Formula, Case, Theory, Remark, "Mg 2p3/2 core-level binding energy (CLBE, from the surface's pre-adsorption vacuum level, aligned to one measured peak) [eV]"
clean MgO(100) surface, "surface Mg atom (bonded to 4 O, and to O of the adsorbate; level with the adsorbate-free surface's top heavy atom; one of 3 alike) beside intact adsorbed Mo(CO)6, at a coverage of 0.71/nm²", r2SCAN ΔSCF on r2SCAN+rVV10 geometries, "its lab check passed, but had no case like this; its calibration, in a metal, may not carry over; a bond of the surface opens", 54.09